Computed values

formula & space group & method & V/N [Å³/atom] \\
\hline
Ag$_3$PSe$_4$ & P$\bar{4}$3m & r2SCAN meta-GGA & 25.2 \\